Simulation summary

At the DFT (PBEsol) level, the AlNiRuTi(1 1 0) surface (P4mm) (6.4 Å film) shows a mean distance to the nearest neighbour of 2.491 Å, a distance between the film's outermost nuclei of 4.401 Å and a shortest distance between two atoms of 2.391 Å. At the DFT (PBEsol) level, the ordered Cd$_{0.5}$Zn$_{0.5}$O(11$\bar{2}$0) surface (P3m1) (6.7 Å film) shows a mean distance to the nearest neighbour of 1.960 Å, a distance between the film's outermost nuclei of 5.408 Å and a shortest distance between two atoms of 1.860 Å.